Computed values

* BeSe₂Zn in #156, [0001]–[11-20] shear strain: +4.5%: r2SCAN calculated band-gap energy 2.86 eV
* GaIn₂P₃ in #119: HSE06@PBE calculated band-gap energy 1.58 eV
* Ca2TiSnO6 in P4/mmm: HSE06 calculated band-gap energy 3.45 eV
* Hf₂O₆Zr in #21: PBE calculated band-gap energy 4.53 eV
* BiLi₂NbO₆ in #148, biaxially strained by +0.75% in the (0001) plane: HSE06@PBE calculated band-gap energy 2.65 eV
* ordered Ge₀.₅Si₂.₅N₄ in #6, uniaxially strained by +1.5% along [010]: PBE0@PBE calculated band-gap energy 5.92 eV
* LaO₆RuSr₂ in #148: vdW-DF calculated band-gap energy 0.37 eV
* ordered Mg₀.₅Zn₀.₅SiO₃ in #15, [100]–[010] shear strain: +0.75%: PBE (remark: doubtful: the cell may not be fully relaxed) calculated band-gap energy 4.34 eV
* C₂MoZr in #123: LDA calculated band-gap energy 0.00 eV
* Ag₂GeS₄Zn in #82, biaxially strained by -0.75% in the (001) plane: HSE06@PBE calculated band-gap energy 2.09 eV; vs lab value: unstrained Ag2GeS4Zn (tetragonal, I-42m): band gap = 2.5 eV
* Mg₂OS in #123, biaxially strained by +1% in the (001) plane: HSE06@PBE calculated band-gap energy 4.55 eV
* Mg5ZnO6 in C2/m: WC calculated band-gap energy 3.33 eV